We ran DD-PBE0 on HSE06 geometries on the Ti–O complex (Ti_Al–O_N) in wurtzite AlN (charge +1, spin 1/2, about Cs symmetry, nucleus: Al with 4 N at 1.88 to 1.89 Å, 3.23 Å from the atom with the most spin) and found that its ²⁷Al quadrupolar coupling constant is -1.49 MHz and its integrated spin magnetization in the atom's Voronoi volume is 0.008 electrons.
We ran r²SCAN on HSE06 geometries on the Mg–La complex (Mg_Al–La_Al) in sapphire (Al2O3) (charge 0, spin 1/2, about C1 symmetry, nucleus: Al with 6 O at 1.79 to 2.00 Å, 1.97 Å from the atom with the most spin) and found that its ²⁷Al quadrupolar coupling constant is 4.26 MHz and its integrated spin magnetization in the atom's Voronoi volume is -0.007 electrons.
We ran HSE06 on Al on Si's site next to F on O's site in HfSiO4 [I41/amd] (charge -1, spin 1/2, about Cs symmetry, nucleus: Al with 3 O at 1.70 Å and 1 F at 1.74 Å, part of the defect, 3.84 Å from the atom with the most spin) (remark: this charge is never the stable one) and found that its ²⁷Al quadrupolar coupling constant is 15.2 MHz, its asymmetry parameter η is 0.87 and its integrated spin magnetization in the atom's Voronoi volume is 0.001 electrons.
When Al on Ti's site next to F on O's site in tetragonal SrTiO3 [I4/mcm] (charge +1, spin 1/2, on the O site with 4 Sr and 2 Ti at a mean 2.49 Å, about C1 symmetry, nucleus: Al with 5 O at 1.87 to 1.88 Å and 1 F at 2.00 Å, part of the defect, 1.87 Å from the atom with the most spin) is calculated with HSE06 (remark: some of the distortion may be the host's own), the ²⁷Al quadrupolar coupling constant is 7.12 MHz, the asymmetry parameter η is 0.24, the integrated spin magnetization in the atom's Voronoi volume is -0.012 electrons, the s contribution to the site's PAW-sphere spin magnetisation is -0.003 electrons, the PAW-sphere p spin population of the atom is -0.005 electrons and the d-projected spin magnetization within the atom's PAW sphere is -0.003 electrons.
We ran r²SCAN on HSE06 geometries on the In–Al complex (In_Sn–Al_Sn) in rutile SnO2 [No. 136] (charge -1, spin 1/2, about Cs symmetry, nucleus: Al with 6 O at 1.86 to 2.06 Å, part of the defect, 2.06 Å from the atom with the most spin) and found that its ²⁷Al quadrupolar coupling constant is -2.28 MHz and its integrated spin magnetization in the atom's Voronoi volume is -0.009 electrons.
We ran PBEsol on HSE06 geometries on the Ga–Al complex (Ga_In–Al_In) in bixbyite In2O3 (charge +1, spin 1/2, on the In site with 6 O at a mean 2.18 Å and the In site with 6 O at a mean 2.19 Å, about C1 symmetry, nucleus: Al with 6 O at 1.91 to 2.05 Å, part of the defect, 1.96 Å from the atom with the most spin) and found that its ²⁷Al quadrupolar coupling constant is 4.03 MHz and its integrated spin magnetization in the atom's Voronoi volume is -0.006 electrons.
We ran HSE06 on the B–Al complex (B_Ga–Al_Ga) in wurtzite GaN [No. 186] (charge +1, spin 1/2, about Cs symmetry, nucleus: Al with 4 N at 1.88 to 1.89 Å, part of the defect, 1.89 Å from the atom with the most spin) and found that its ²⁷Al quadrupolar coupling constant is 4.21 MHz, its asymmetry parameter η is 0.10, its integrated spin magnetization in the atom's Voronoi volume is -0.001 electrons, its s contribution to the site's PAW-sphere spin magnetisation is -0.003 electrons, its PAW-sphere p spin population of the atom is -0.005 electrons and its d-projected spin magnetization within the atom's PAW sphere is 0.004 electrons.